V on W's site in amorphous W4N, mean over sites | PBEsol on r2SCAN geometries (remark: not checked against measurements; a learned potential made the glass; sites were chosen for an easy hop of the host's atom) | activation barrier for a jump into an adjacent vacant W site 0.55 eV
adsorbed CHCHCHCH on Al-terminated Ni₂Al₃(101̄1) | optB88-vdW//rev-vdW-DF2 (remark: the same calculation in rev-vdW-DF2 missed its lab check) | formation energy relative to CH₄(g) and H₂(g) 3.67 eV
a-LaAlO₃, reaction Al-O + H2 → Al-H + H-O of one molecule with one Al-O bond, once reacted, for a typical 1.76 Å bond whose attacked Al has 4 O neighbours and whose leaving O has 2 Al and 1 La neighbours at 113° and 125° to the bond | r2SCAN+rVV10 (remark: a learned potential made the glass; other bonds change too; the attacked bond doesn't fully break) | net charge on the attacked Al by Bader partitioning 2.46 e | Bader charge of the leaving oxygen -1.53 e | AIM charge on the attacking hydrogen atom from the reactant molecule -0.70 e | transferred-H Bader charge 0.63 e
β-Si₃N₄(0001) slab terminated by 6.0 NH₂ and 6.0 NH per square nanometer of surface, Ta atom (in C12H29N3Ta; bonded to 3 N, and to N of the surface) of the adsorbed product of the step N-H* + Ta(NtBu)(NEt2)3 → N-Ta(NtBu)(NEt2)2* + HNEt2, surface coverage 0.67 nm⁻² | r2SCAN ΔSCF on r2SCAN+rVV10 geometries (remark: its lab check passed, but had no case like this; its calibration, in a metal, may not carry over; the product may have lower forms; less sure for a transition metal in a compound) | binding energy Eb of the tantalum 4f7/2 level with respect to the vacuum level of the surface without adsorbates (calibrated to one measured line) 28.27 eV
bare Al(111), reaction InMe3 → InMe2* + Me* (dissociative adsorption), 1.10 nm² cell | RPBE//r2SCAN+rVV10 (remark: r2SCAN+rVV10 missed its lab check on barriers) | energy barrier measured from the adsorbed state 0.12 eV | transition-state energy relative to the separated reactants 0.30 eV | energy barrier of the reverse step 0.52 eV | effective energy barrier (largest climb from any state to any later state on the path) 0.30 eV
conversion of [Ba(H₂O)₉]²⁺ to dissolved [Ba(C₄H₄O₆)(H₂O)₆] in water with uptake of one C₄H₄O₆²⁻ and loss of 3 H₂O, ligand, in any protonation state: L-tartrate | ωB97M-V/C-PCM//B3LYP-D4 with no outer waters (remark: the same calculation in ωB97M-V/SMD missed its lab check) | log stability constant (log₁₀ K) at 25 °C 6.2
AlTiN₂ (space group I4₁/amd), P trapped at a vacancy of N, P coordinated by 3 Al and 3 Ti | r2SCAN | q_Bader(P) -1.92 e | phosphorus atomic volume V from Bader partitioning 17.6 Å^3
lanthanum-doped ZrO₂ in the polar Pca2_1 phase, La on 6.25% of cation sites with compensating V_O on 1.56% of O sites, (111) growth plane, +2% biaxial strain, disorder represented by a single quasi-random Zr₃₀La₂O₆₃ supercell | r2SCAN+rVV10 (remark: not checked against measurements) | calculated band gap Eg (counting any defect levels) 3.87 eV
Al(CH₃)₂* + ZrCl₄* → Al(CH₃)₂Cl* + ZrCl₃* over Al-terminated ZrAl₃(110) in the D0_23 structure | rev-vdW-DF2 (remark: this method puts whole depositions too far uphill) | reaction energy with each species adsorbed separately 0.45 eV
P6₃mc phase of AlN with 1.39% of its nitrogen atoms replaced by selenium (6.7×10²⁰ cm⁻³), dopants neutral and periodically arranged, cell fixed at undoped r2SCAN, Wyckoff site symmetry m, no SOC | LAK on r2SCAN geometries (remark: not checked against measurements; other states lie between the host-like edges) | calculated dopant-induced band-gap change ΔEg between host-derived band edges -0.011 eV
F/Si(100)-(2×1) (two F per dimer, one on each atom), recoil ejection of SiF from the surface, 1.18 nm² cell at 0 K, SiF group kicked as a whole at 50° from the outward normal and a random open azimuth, 3 Si-Si bonds to the surface, its Si 1.51 Å below the highest atom | PBEsol on r2SCAN geometries (remark: the same calculation in r2SCAN missed its lab check on differences between elements' cohesive energies) | unrelaxed removal energy of neutral SiF (all atoms fixed) 6.13 eV
ferroelectric orthorhombic HfO₂, hafnium-site lanthanum, N↑ − N↓ equivalent to 1 μB at q = 0 and 0 μB at q = -1 | DD-r2SCAN (remark: the same atoms are lower as another defect) | (0/-) level relative to the valence band maximum 1.16 eV | (0/-) level's depth below the conduction band minimum 5.72 eV
gaseous Ni(CO)2(PF3), name: dicarbonyl(trifluorophosphine)nickel | binary-encounter-Bethe (BEB) theory on G0W0 levels//ωB97X-D3(BJ) (remark: not checked against measurements) | kiz (Maxwellian, Te = 2 eV) 3.9e-16 m³/s | kiz (Maxwellian, Te = 3 eV) 2.5e-15 m³/s | kiz (Maxwellian, Te = 5 eV) 1.5e-14 m³/s | kiz (Maxwellian, Te = 10 eV) 8.4e-14 m³/s
gaseous WClBr3, name: tribromochlorotungsten | binary-encounter-Bethe (BEB) theory on G0W0 levels//ωB97X-D3(BJ) (remark: not checked against measurements) | kiz (Maxwellian, Te = 2 eV) 7.7e-16 m³/s | kiz (Maxwellian, Te = 3 eV) 5.9e-15 m³/s | kiz (Maxwellian, Te = 5 eV) 3.6e-14 m³/s | kiz (Maxwellian, Te = 10 eV) 1.7e-13 m³/s
diffusion of the Ta vacancy along the (0001) twin boundary in WC-type TaN | PBEsol (remark: not checked against measurements) | defect segregation energy with respect to bulk TaN (negative = bound) -1.10 eV
the reaction N2H4* → NH2NH* + H* on Ir(211) precovered with 1.6 (Cp) per nm², 1.82 nm² cell | harmonic transition-state theory on rev-vdW-DF2 (remark: this method missed its lab check on clean surfaces' barriers) | log10 of the forward rate constant in s⁻¹ at 200 °C 8.6 | log10 of the forward rate constant in s⁻¹ at 300 °C 9.4 | log10 of the forward rate constant in s⁻¹ at 400 °C 9.9 | log10 of the reverse rate constant in s⁻¹ at 300 °C, per site at unit coverages 1.8